{"compound": "bare W(110) vs. a-SiO2 (4.1 OH/nm²)", "system": "initial uptake of (cyclopentadienyl)tris(dimethylamido)hafnium after the inhibitor isopropanol (100 Pa; a full layer wherever it stays), gas-phase precursor at a pressure of 10 Pa", "method": "transition-state theory on optB88-vdW//r²SCAN+rVV10 (no better than guessing on published processes)", "remark": "r2SCAN+rVV10 missed its lab check on sticking probabilities; first steps on ideal surfaces, not a film's selectivity; one patch of a glass that a learned potential made; the slab has a lower form; this approach missed its lab check on selectivity; uptake on SiO2 is rough; uptake on W(110) is rough", "log10[uptake rate on W(110) / uptake rate on SiO2] at 150 °C": -24.9, "log10[uptake rate on W(110) / uptake rate on SiO2] at 250 °C": -22.3, "log10[uptake rate on W(110) / uptake rate on SiO2] at 350 °C": -20.4}